Y (space group P6₃/mmc, hexagonal), brittle cleavage parallel to the (0001) crystallographic plane, cut across the 2.85 Å interlayer gap
functional: DFT (r2SCAN)
remark: a lower, probably false magnetic state was set aside
broken-bond density: 25.5 per nm²
longitudinal elastic constant normal to the plane: 76 GPa